{"compound": "aqueous species MoO2(C2H2O4)(C2O4)(OH)⁻", "system": "octahedral, singlet, ligand bound by 3 carboxyl O, protonated at carboxyl O ×2; ligand, in any protonation state: oxalate", "method": "B3LYP-D4/C-PCM with 12 explicit outer waters", "average distance from molybdenum to the coordinated carboxyl oxygen [Å]": 2.241, "mean Mo=O distance [Å]": 1.702, "average Mo–O distance to the hydroxo ligands [Å]": 1.912, "number of hydrogen bonds accepted from the solute by outer-shell water molecules": 2, "number of HOH···solute hydrogen bonds from the outer waters": 8}